| crystal | symmetry | theory | result |
|---|---|---|---|
| CdBeSe2 | Pmc21, No. 26 | r2SCAN meta-GGA | mean atoms-in-molecules (AIM) basin volume for Cd 21.1 Å3; mean atoms-in-molecules (AIM) basin volume for Be 2.5 Å3; mean atoms-in-molecules (AIM) basin volume for Se 33.0 Å3 |
| Li2ZnMn3O8 | P213, No. 198 | r2SCAN+U | E_f -2.0 eV/atom |
| BaSb2As | C2/m | r2SCAN+rVV10 | 46 component of the elastic stiffness tensor in Voigt notation -2.1 GPa |
| Cu2CoGaO4 | P-3m1, No. 164 | r2SCAN+U | 4p-projected electron count per Ga site in the occupied bands 0.7; occupied Ga 4p band center relative to the valence band maximum -5.70 eV; 2p-projected electron count per O site in the occupied bands 5.0; occupied O 2p band center relative to the valence band maximum -4.91 eV |
| Ra6BiBr8 | R-3, No. 148 | r2SCAN+rVV10 | E_f -2.1 eV/atom |
| NdOs4B4 | P42/n, No. 86 | r2SCAN meta-GGA | 11 component of the elastic stiffness tensor in Voigt notation 370 GPa; 12 component of the elastic stiffness tensor in Voigt notation 224 GPa; 13 component of the elastic stiffness tensor in Voigt notation 194 GPa; 33 component of the elastic stiffness tensor in Voigt notation 490 GPa; 44 component of the elastic stiffness tensor in Voigt notation 127 GPa; 66 component of the elastic stiffness tensor in Voigt notation 131 GPa |
| neodymium tantalate (NdTaO4) | P21/c, No. 14 | r2SCAN meta-GGA | K 150 GPa |
| La3GaN | Pm-3m, No. 221 | r2SCAN+rVV10 | 5d-projected electron count per La site in the occupied bands 1.8; centre of gravity of the occupied La 5d states with respect to the Fermi energy -1.68 eV; 4f-projected electron count per La site in the occupied bands 0.2; centre of gravity of the occupied La 4f states with respect to the Fermi energy -1.92 eV; 4s-projected electron count per Ga site in the occupied bands 1.3; centre of gravity of the occupied Ga 4s states with respect to the Fermi energy -5.53 eV |